Computed values

compound & case & functional & remark & result \\
\hline
sulfur interfacial diffusion at the coincidence-lattice interface of Cu(111) against Ru(0001) & 13:12 coincidence cell, rotation angle 16.1°, Ru strained by -2.7% and -2.7% & r²SCAN & this method missed its lab check; an idealized interface & segregation energy relative to the most stable site in bulk Cu (negative = favourable) -0.59 eV \\
amorphous indium gallium zinc oxide with an atomic ratio of In:Ga:Zn = 4:1:1 & O atom (bonded to 3 In; 3.77 Å from the defect) at an O vacancy holding one H (charge -1; as H on metal; the missing O was bonded to 3 In; nearest metals In at 1.4 Å, In at 2.2 Å, In at 2.6 Å, In at 3.6 Å and Ga at 3.8 Å) & r²SCAN & such values missed their lab check; a learned potential made the glass; metals trap two of the electrons, and in HSE06 such forms are almost never as stable as charge +1; includes a lasting rearrangement of the glass & C_Q (e²qQ/h) of ¹⁷O 5.44 MHz; η$_{Q}$ 0.23 \\